crystal & case & theory & remark & result \\
\hline
the aqueous cleavage of the Ga-P bond of Ga(OH)2(H2O)-PH2 (a cluster model of GaP) by acid hydrolysis with H3O⁺ & 2 further explicit waters, etchant at 1 mol/L, hydrolysis & r²SCAN-D4/SMD//B3LYP-D4 & this method missed its lab check; in ωB97M-V/SMD it lies below a neighboring minimum, so is no barrier from that side; the vibrations don't confirm a saddle; includes the metal's uptake of water; the metal may hold too few waters & Gibbs energy at 25 °C of the second transition state, where the gallium–phosphorus bond breaks, referenced to infinitely separated reactants -10.7 kJ/mol \\
the aqueous cleavage of the Y-O bond of YF2(H2O)-OY(OH)2(H2O) (a cluster model of Y2O3) by HF & 3 further explicit waters, etchant at 1 mol/L, a path on which the metal first binds the new group & ωB97M-V/SMD//B3LYP-D4 & this method missed its lab check; in ωB97M-V/SMD it lies below a neighboring minimum, so is no barrier from that side; includes the metal's uptake of water; the metal may hold too few waters; forms with a further bridge, which can be much lower, were left out & G(TS2, 2 H transfers) − G(separated reactants) at 25 °C -86.2 kJ/mol \\